First-principles data

| Compound | Space group | Functional | Result |
|---|---|---|---|
| AcCdSbO | P4/nmm, #129 | r²SCAN | hole mass (in the ab plane) 0.25 m_e; hole mass (along c) 1.9 m_e |
| Tl6SnBr8 | R-3 | r²SCAN+rVV10 | hole mass (in the ab plane) 2.9 m_e; hole mass (along c) 6.5 m_e |
| C3H7NO5 | P21/c, #14 | r²SCAN+rVV10 | hole mass (along b) 2.9 m_e; hole mass (at 10° from a) 24 m_e |
| Na4Cd3Se5 | Pnma | r²SCAN+rVV10 | hole mass (along b) 0.73 m_e; hole mass (along a) 1.5 m_e; hole mass (along c) 3.6 m_e |
| LiY2AgS4 | P2/m, #10 | r²SCAN | hole mass (at 12° from [10−1]) 0.32 m_e; hole mass (along b) 1.2 m_e; hole mass (at 10° from [101]) 1.6 m_e |
| C8HN4O2Rb | P21/c, #14 | r²SCAN+rVV10 | hole mass (at 13° from c) 3.9 m_e; hole mass (along b) 8.4 m_e; hole mass (at 13° from the normal to the bc plane) 12 m_e |
| C18H32O22Y2 | P-1 | r²SCAN+rVV10 | hole mass (along b) 3.2 m_e |
| FeVSbO6 | P42nm, #102 | r²SCAN+U | hole mass (in the ab plane) 5.8 m_e |